Computed values

r²SCAN gives Ga2 O6 Sb1 Sc1 (Pcc2) (remark: doubtful) a hole eff. mass (directional harmonic avg.) of 1.576 m_e. PBEsol gives Ag1 Br1 Cs2 (P4/mmm) a hole eff. mass (directional harmonic avg.) of 0.308 m_e, a shear modulus (VRH average) of 8.08 GPa, a Hill-averaged Young's modulus of 19.95 GPa, a stiffness matrix element C11 of 21.89 GPa and a stiffness matrix element C12 of 7.45 GPa. r²SCAN predicts that H6 Ir1 K1 Pb1 (P3m1) has a hole eff. mass (directional harmonic avg.) of 2.153 m_e. r2SCAN+D4 predicts that Mg2 S2 Se1 Zn1 (Cmc21) has a hole eff. mass (directional harmonic avg.) of 0.664 m_e. optB88-vdW gives Ga1 In3 S1 Se2 Te1 (Pm) a hole eff. mass (directional harmonic avg.) of 0.800 m_e and a ΔE_mix vs. Pm In3GaTeS3 and Pm In3GaTeSe3 of -0.897 meV atom⁻¹. LAK predicts that In2 Li1 P1 S2 (I-4m2) has a hole eff. mass (directional harmonic avg.) of 0.489 m_e. PBEsol gives Rb1 Se4 Tl1 Y2 (P-6m2) a hole eff. mass (directional harmonic avg.) of 0.601 m_e, a shear modulus (VRH average) of 23.87 GPa, a Hill-averaged Young's modulus of 60.12 GPa, a stiffness matrix element C11 of 71.91 GPa and a stiffness matrix element C12 of 25.87 GPa. PBEsol gives SrCO3 (Imm2) (remark: doubtful) a hole eff. mass (directional harmonic avg.) of 3.542 m_e. PBEsol predicts that Hg1 Mg1 Se3 Zn1 (P3m1) (remark: doubtful: the gap is so narrow that the bands may be inverted) has a hole eff. mass (directional harmonic avg.) of 0.110 m_e. r²SCAN predicts that Rb1 S1 Se1 Y1 (R3m) has a hole eff. mass (directional harmonic avg.) of 0.559 m_e. BLYP gives Ge1 Mg2 P4 Pb1 (I-4) a hole eff. mass (directional harmonic avg.) of 0.185 m_e. GLLB-SC predicts that Be2 Cd1 Hg1 Te4 (I-4) has a hole eff. mass (directional harmonic avg.) of 0.258 m_e. MVS gives I4 In1 Na1 Rb2 (P2/m) (remark: doubtful) a hole eff. mass (directional harmonic avg.) of 1.229 m_e. LDA gives CsO (Immm) a hole eff. mass (directional harmonic avg.) of 1.330 m_e. PBEsol predicts that Ca1 O6 Se1 Sn1 (P312) has a hole eff. mass (directional harmonic avg.) of 3.743 m_e, a shear modulus (VRH average) of 53.32 GPa, a Hill-averaged Young's modulus of 137.3 GPa, a stiffness matrix element C11 of 249.1 GPa and a stiffness matrix element C12 of 118.8 GPa. r²SCAN predicts that Mg2 O8 P2 Sr1 (R-3) (remark: doubtful) has a hole eff. mass (directional harmonic avg.) of 2.429 m_e. TASK predicts that Al2 In1 N1 P2 (I-4m2) has a hole eff. mass (directional harmonic avg.) of 0.329 m_e. LDA predicts that CsRbHfBr6 (I-4) (remark: doubtful) has a hole eff. mass (directional harmonic avg.) of 1.158 m_e. PBEsol gives Ac1 Rb2 S2 Te2 Y1 (P2/m) a hole eff. mass (directional harmonic avg.) of 0.395 m_e, a shear modulus (VRH average) of 18.96 GPa, a Hill-averaged Young's modulus of 47.18 GPa, an ω_max(Γ) of the simulation cell of 216.2 cm⁻¹, a ΔE_mix vs. P2/m Rb2AcYTe4 and P2/m Rb2AcYS4 of 37.62 meV atom⁻¹ and a ν_VRH of 0.244. r²SCAN predicts that Ag1 Cu1 Fr1 Rb1 Te2 (C2/m) has a hole eff. mass (directional harmonic avg.) of 0.194 m_e, an ω_max(Γ) of the simulation cell of 156.7 cm⁻¹ and a ΔE_mix vs. P-3m1 FrRbAg2Te2 and P-3m1 FrRbCu2Te2 of 6.621 meV atom⁻¹. r2SCAN+D3(BJ) gives Y2Ga2Al3As7 (R3m) a hole eff. mass (directional harmonic avg.) of 0.297 m_e. LDA predicts that ordered Sc0.5Al0.5N (R-3m) has a hole eff. mass (directional harmonic avg.) of 0.460 m_e. LMBJ predicts that KRbTe (F-43m) (remark: doubtful) has a hole eff. mass (directional harmonic avg.) of 4.015 m_e. PBEsol predicts that Al2 As5 B2 In1 (Cm) (remark: doubtful: the gap is so narrow that the bands may be inverted) has a hole eff. mass (directional harmonic avg.) of 0.290 m_e. r2SCAN+SOC gives Cl6 In1 K2 Tl3 (C2) (remark: doubtful) a hole eff. mass (directional harmonic avg.) of 1.046 m_e. mBJ gives Se4 Tl2 Zn1 (P-42m) a hole eff. mass (directional harmonic avg.) of 0.276 m_e. r²SCAN gives Au4 Ba1 O4 Sr1 (I-4m2) a hole eff. mass (directional harmonic avg.) of 0.417 m_e and an ω_max(Γ) of the simulation cell of 545.2 cm⁻¹. TM gives half-Heusler NbIrGe (F-43m) a hole eff. mass (directional harmonic avg.) of 0.671 m_e. PBEsol gives Al1 As5 Ga2 In2 (I-4m2) (remark: doubtful: the gap is so narrow that the bands may be inverted) a hole eff. mass (directional harmonic avg.) of 0.050 m_e. PBEsol gives La1 Se4 Y1 (C2/m) (remark: doubtful) a hole eff. mass (directional harmonic avg.) of 0.851 m_e. PBEsol gives Cd1 Pb2 Sn2 Te5 (P3m1) a hole eff. mass (directional harmonic avg.) of 0.435 m_e, a shear modulus (VRH average) of 17.13 GPa, a Hill-averaged Young's modulus of 44.85 GPa, a ν_VRH of 0.309 and a polycrystalline longitudinal sound velocity of 2.967 km/s. r2SCAN+SOC gives F6 In1 Ta1 (Fm-3m) a hole eff. mass (directional harmonic avg.) of 1.207 m_e.